| Formula | Symmetry | Theory | Elastic Debye temperature θD [K] |
|---|---|---|---|
| KGeH3 | P21/m | DFT-PBEsol | 245.0 |
| Al₂Au₄Sr₃ | No. 12 | DFT-PBEsol | 170.6 |
| In₂Ag₂SeTe₃ | No. 5 | DFT-PBEsol | 164.6 |
| Cu₇Ni₃ | No. 12 | DFT-PBEsol | 403.6 |
| GaIn₄As₄Sb | No. 8 | DFT-PBEsol | 239.8 |
| Hg₅CdTe₆ | No. 157 | DFT-r2SCAN | 136.9 |
| In2Al3P3S3 | Pmm2 | PET-MAD-S 1.6 (machine-learned potential) | 329.3 |
| V8Mo3 | C2/m | DFT-PBEsol | 354.7 |
| NiSrBaSbO₆ | No. 216 | DFT-r2SCAN | 545.2 |
| Pb₂SnTeO₄Br₂ | No. 38 | MACE-MPA-0 (machine-learned potential) | 202.3 |
| W₃IrZrHf | No. 160 | MACE-MPA-0 (machine-learned potential) | 305.2 |
| TaTi₂P | No. 63 | DFT-HSE06 | 465.9 |
| VHfO₄ | No. 26 | PET-OMat-S (machine-learned potential) | 296.7 |
| Bi₃Sr₄Li₄Sb | No. 107 | DFT-HSE06 | 224.1 |
| InNi₂Zr₂ | No. 65 | DFT-PBEsol | 338.7 |
| PdNiPt₁₀ | No. 8 | MACE-MPA-0 (machine-learned potential) | 195.0 |